Calculated properties

r2SCAN predicts that Mn at the Σ13 (510)[001] symmetric tilt grain boundary in bcc Mo (one solute atom per 0.76 nm²) (remark: not checked against measurements) has a solute energy at the most stable free-surface site on either side of the fracture, relative to substitutional solution in bulk Mo (negative = segregates) of -1.39 eV.